The reaction Si-N + H2O → Si-OH + H-N of one molecule with one Si-N bond in amorphous SiOCN with 11% H (modelled as Si40O40N18C10H14) (at one 1.72 Å bond picked as typical, with the attacked Si bonded to 2 O and 2 N, and the leaving N to 3 Si at angles of 122° and 127° to the bond) was studied in PBE0-D3(BJ) on r2SCAN+rVV10 geometries (remark: the glass is a bond-switching model), where its calculated Eg (Γ point, unreacted cell without the molecule) equals 6.04 eV and its calculated HOMO–LUMO gap of the reactant-complex cell at Γ equals 6.05 eV.

Within PBE0-D3(BJ) on r2SCAN+rVV10 geometries, the reaction Si-N + HF → Si-F + H-N of one molecule with one Si-N bond in glassy Hf₂Si₂O₅N₂ (at one 1.78 Å bond picked for a low transition state and for a low product, with the attacked Si bonded to 3 O and 1 N, and the leaving N to 3 Si at angles of 116° and 120° to the bond) (remark: a learned potential made the glass) is found to have a calculated Eg (Γ point, unreacted cell without the molecule) of 4.96 eV.

Within r2SCAN+rVV10, the reaction Si-O + HBr → Si-Br + H-O of one molecule with one Si-O bond in glassy SiO₂ (site selected for a low-lying product state, Si–O distance 1.62 Å, first shell of 4 O for the attacked Si and 2 Si for the leaving O, Si–O–Si = 143°) (remark: a learned potential made the glass) is found to have a calculated Eg (Γ point, unreacted cell without the molecule) of 6.23 eV, a calculated HOMO–LUMO gap of the reactant-complex cell at Γ of 5.30 eV, a calculated Γ-point band gap of the cell at the transition state of 4.38 eV and a calculated supercell band gap at Γ in the product state of 5.57 eV.

Within PBE0-D3(BJ) on r2SCAN+rVV10 geometries, the reaction Sc-O + H2O → Sc-OH + H-O of one molecule with one Sc-O bond in amorphous Sc2O3 (at one 2.31 Å bond picked as typical, with the attacked Sc bonded to 7 O, and the leaving O to 4 Sc at angles of 90°, 100° and 132° to the bond) (remark: a learned potential made the glass; a higher saddle may lie on the way) is found to have a calculated Γ-point band gap of the cell at the transition state of 6.11 eV.

Within PBE0-D3(BJ) on r2SCAN+rVV10 geometries, the reaction Si-N + NH3 → Si-NH2 + H-N of one molecule with one Si-N bond in hydrogenated amorphous silicon carbonitride (a-SiCN:H, 39 at.% H, Si₃₆N₂₂C₂₈H₅₄ cell) (N bound to 3 Si is displaced from Si with 2 N and 2 C ligands, at a single representative 1.72 Å bond forming Si–N–Si angles of 113° and 121°) (remark: the glass is a bond-switching model; the attacked bond doesn't fully break) is found to have a calculated supercell band gap at Γ in the product state of 5.31 eV.

The reaction Si-O + H2O → Si-OH + H-O of one molecule with one Si-O bond in SiCO glass without hydrogen (carbon content 9 at.%, represented by Si₄₂C₁₀O₆₄) (one representative site, d(Si–O) = 1.61 Å, ∠Si–O–Si = 129°, attacked Si bound to 4 O, leaving O to 2 Si) was studied in PBE0-D3(BJ) on r2SCAN+rVV10 geometries (remark: the glass is a bond-switching model), where its calculated Eg (Γ point, unreacted cell without the molecule) equals 6.84 eV and its calculated HOMO–LUMO gap of the reactant-complex cell at Γ equals 6.85 eV.

Within r2SCAN+rVV10, the reaction Ti-O + H2O → Ti-OH + H-O of one molecule with one Ti-O bond in glassy SrTiO₃ (for one 1.76 Å Ti–O bond chosen for a low-energy transition state, attacked Ti bonded to 5 O, leaving O bonded to 1 Ti and 2 Sr at 96° and 141° to that bond) (remark: a learned potential made the glass) is found to have a calculated Eg (Γ point, unreacted cell without the molecule) of 3.48 eV and a calculated HOMO–LUMO gap of the reactant-complex cell at Γ of 3.53 eV.

The reaction P-O + H2O → P-OH + H-O of one molecule with one P-O bond in amorphous Si₂₈B₆P₄O₇₅ (BPSG, 3 B : 2 P : 14 Si) (for one 1.56 Å bond taken as typical, with O (linking 1 P and 1 Si at 147°) displaced from the attacked P (4-fold coordinated by O)) was studied in PBE0-D3(BJ) on r2SCAN+rVV10 geometries (remark: the glass is a bond-switching model), where its calculated Eg (Γ point, unreacted cell without the molecule) equals 7.63 eV, its calculated HOMO–LUMO gap of the reactant-complex cell at Γ equals 7.62 eV and its calculated supercell band gap at Γ in the product state equals 7.64 eV.